According to transition-state theory on HSE06-D3(BJ)//r2SCAN+rVV10, the reaction Ru(dmbd)(CO)3 → Ru(dmbd)(CO)2* + CO (Ru(dmbd)(CO)3 = tricarbonyl(2,3-dimethylbutadiene)ruthenium) at a full inhibitor layer of acetic acid (bound by AcOH + OH* → C2H3O2* + H2O; 0.7 per nm²) on methylated amorphous SiO2 (a model of SiOCH), with 2.8 Si-CH3 and 1.4 OH per nm² (1.45 nm² cell, gas at 10 Pa) (remark: not checked against measurements; an unconfirmed saddle; one patch of a glass that a learned potential made; the slab may have a lower form; with estimated vibrations) has a log10 of the net rate per site in s⁻¹ at 150 °C, for this reaction in the absence of competing ones of -14.7, a log10 of the net rate per site in s⁻¹ at 250 °C, for this reaction in the absence of competing ones of -12.2 and a log10 of the net rate per site in s⁻¹ at 350 °C, for this reaction in the absence of competing ones of -10.5.
At the transition-state theory on r2SCAN+rVV10 level, the reaction [C2H3O2]* + Hf(NEtMe)4 → NEtMe* + [C2H3O2]Hf(NEtMe)3* (Hf(NEtMe)4 = tetrakis(ethylmethylamido)hafnium) at a full inhibitor layer of acetic acid (bound by AcOH → C2H3O2* + ½ H2; 7.6 per nm²) on bare Ru(0001) (1.57 nm² cell, gas at 10 Pa) (remark: not checked against measurements; a surface atom is drawn up, over an unknown barrier; from a constrained structure, not a true saddle; the final products' energy is unknown; with estimated vibrations) shows a log10 of the net rate per site in s⁻¹ at 150 °C, for this reaction in the absence of competing ones of -73.9, a log10 of the net rate per site in s⁻¹ at 250 °C, for this reaction in the absence of competing ones of -61.1 and a log10 of the net rate per site in s⁻¹ at 350 °C, for this reaction in the absence of competing ones of -52.4.
At the transition-state theory on rev-vdW-DF2//r2SCAN+rVV10 level, the reaction Ru(dmbd)(CO)3 → Ru(dmbd)(CO)2* + CO (Ru(dmbd)(CO)3 = tricarbonyl(2,3-dimethylbutadiene)ruthenium) at a full inhibitor layer of acetic acid (bound by AcOH + NH2* → C2H3O2* + NH3; 4.3 per nm²), less one molecule per cell, on amorphous Si3N4 with 4.3 NH2 and 4.3 NH per nm² (1.16 nm² cell, gas at 10 Pa) (remark: not checked against measurements; an unconfirmed saddle; its edge-sharing tetrahedra may be unusually reactive; one patch of a glass that a learned potential made; the separated products may be too high; the slab has a lower form; with estimated vibrations) shows a log10 of the net rate per site in s⁻¹ at 150 °C, for this reaction in the absence of competing ones of -17.8, a log10 of the net rate per site in s⁻¹ at 250 °C, for this reaction in the absence of competing ones of -14.5 and a log10 of the net rate per site in s⁻¹ at 350 °C, for this reaction in the absence of competing ones of -12.2.
According to transition-state theory on optB88-vdW//r2SCAN+rVV10, the reaction Mo(NMe2)3* + H2 → MoH(NMe2)2* + HNMe2 on OH-terminated a-Al2O3 (7.2 groups/nm²) following O–H* + Mo[N(CH3)2]4(g) → O–Mo[N(CH3)2]3* + HN(CH3)2(g) (1.11 nm² cell, gas at 10 Pa) (remark: not checked against measurements; a spin crossing wasn't calculated; a structure isn't fully relaxed; its electronic state is in doubt; one patch of a glass that a learned potential made; the path was followed in a higher electronic state; the precursor's own reaction is doubtful; the slab has a lower form) has a log10 of the net rate per site in s⁻¹ at 150 °C, for this reaction in the absence of competing ones of -6.9, a log10 of the net rate per site in s⁻¹ at 250 °C, for this reaction in the absence of competing ones of -4.1, a log10 of the net rate per site in s⁻¹ at 350 °C, for this reaction in the absence of competing ones of -2.7 and a log10 of the net rate per site in s⁻¹ at 450 °C, for this reaction in the absence of competing ones of -1.9.